Computed values

We ran DFT-PBEsol on the (110) tetragonal Ag3PdSc4 surface (P4/mmm) (11.8 Å thick) and found that its work function is 3.6 eV.
We ran DFT-HSE06 on the (001) monoclinic In3Se2S2 surface (C2/m) (19.9 Å thick) and found that its work function is 4.6 eV.
When the (100) tetragonal InAg2BaSe4 surface (I-42m) (10.8 Å thick) is calculated with DFT (LDA), the work function is 5.8 eV.
When the (11-20) NiAs-type IrSb surface (10.0 Å thick) is calculated with optPBE-vdW, the work function is 5.0 eV.
When the (100) tetragonal Pt2LaMg2 surface (I4/mmm) (8.1 Å thick) is calculated with N12, the work function is 3.2 eV.
We ran WC on the (11-20) trigonal Ni3CaSr surface (P3m1) (8.0 Å thick) and found that its work function is 2.3 eV.
When the (010) monoclinic Sc5YS6 surface (C2/m) (5.5 Å thick) is calculated with BEEF-vdW, the work function is 3.3 eV.
We ran DFT-r2SCAN on a film with its surfaces parallel to the (11-20) planes of PdScSi (ca. 11 Å thick, in the ordered crystal's own setting, outermost Pd sites occupied by Au) and found that its work function is 4.5 eV.
We ran DFT-PBEsol on the (11-20) rhombohedral lanthanum cobalt manganite surface (R-3) (5.5 Å thick) and found that its work function is 4.8 eV.
We ran MVS on the (100) tetragonal Sn3IrCa surface (I4mm) (7.1 Å thick) (remark: doubtful: the cells may differ in a second way, such as a distortion that only some of them made, so their differences needn't come from the stated change) and found that its work function is 4.1 eV.
We ran DFT-PBEsol on the (110) tetragonal Zr4CN3 surface (P4/mmm) (9.2 Å thick) and found that its work function is 2.5 eV.
We ran DFT-HSE06 on a film with its surfaces parallel to the (001) planes of NiCo2 (slab thickness ca. 10 Å, Miller indices {100} in the underlying cubic lattice, Rh substitution at the outermost Co positions) and found that its work function is 4.6 eV.
When the (100) tetragonal Cu4Ni4Pt surface (I4/mmm) (15.2 Å thick) is calculated with DFT (LDA), the work function is 4.4 eV.
We ran r²SCAN+D3(BJ)-ATM on the (001) monoclinic Pd2Ca5 surface (C2/c) (3.8 Å thick) and found that its work function is 2.6 eV.
When a freestanding sheet of trigonal CuAs2Se (P3m1) (1 layer thick) is calculated with HSE06+D3(BJ) (remark: doubtful), the work function is 4.4 eV.
We ran HSEsol on a (010) film of CaNiAl (about 8 Å thick (on the ordered crystal's own axes), with Co for the outermost Ni) (remark: doubtful: the result may owe much to the strain of another method's geometry) and found that its work function is 2.9 eV.
We ran DFT-HSE06 on the (110) surface of Fe5Pt2PdNi2 (Pmmm) (8.5 Å film) and found that its work function is 4.6 eV.
When the (100) tetragonal NiPdLaGe2 surface (P4/nmm) (8.4 Å thick) is calculated with DFT-r2SCAN, the work function is 3.9 eV.
We ran BEEF-vdW on the (010) monoclinic RuMoGe4 surface (P21/m) (7.0 Å thick) and found that its work function is 4.7 eV.
We ran DFT-r2SCAN on the (11-20) rhombohedral AgTi3S6 surface (R-3) (8.8 Å thick) and found that its work function is 5.3 eV.
When the (10-11) rhombohedral Zn4Cu2Mg surface (R-3m) (10.8 Å thick) is calculated with WC (remark: doubtful: the cells may differ in a second way, such as a distortion that only some of them made, so their differences needn't come from the stated change), the work function is 3.9 eV.
We ran DFT-HSE06 on the (001) surface of Ti5Co6Cu (Immm) (12.1 Å film) and found that its work function is 4.6 eV.
When the (10-10) hexagonal CrV5 surface (P63/mmc) (12.8 Å thick) is calculated with DFT-r2SCAN, the work function is 4.3 eV.
When the (110) tetragonal RuCrNb2N2 surface (P4mm) (8.5 Å thick) is calculated with DFT-PBEsol, the work function is 3.8 eV.
We ran SOGGA on the (100) surface of VMoRu (P4/nmm) (12.1 Å film) and found that its work function is 3.9 eV.
We ran DFT-PBEsol on the (11-20) trigonal Co2RhLa6 surface (P-31m) (13.9 Å thick) and found that its work function is 2.7 eV.
When the (010) monoclinic Ir2Ba2BGe2 surface (C2/m) (10.7 Å thick) is calculated with DFT-PBEsol, the work function is 3.5 eV.
When the (100) surface of Pd5Au2Te (I4/mmm) (8.1 Å film) is calculated with DFT-PBEsol, the work function is 5.0 eV.
We ran DFT-PBEsol on the (110) tetragonal PtRhMo surface (I4mm) (9.7 Å thick) and found that its work function is 4.9 eV.
When the (11-20) hexagonal Nb4B2SnGe surface (P-6m2) (8.2 Å thick) is calculated with DFT-PBEsol, the work function is 4.0 eV.
When the (100) orthorhombic TaCr2MnO8 surface (Cmmm) (9.5 Å thick) is calculated with r²SCAN+rVV10 (remark: not the ground state), the work function is 5.9 eV.
We ran r²SCAN+D3(BJ)-ATM on the (100) surface of BaRhGe3 (I4mm) (9.0 Å film) and found that its work function is 3.5 eV.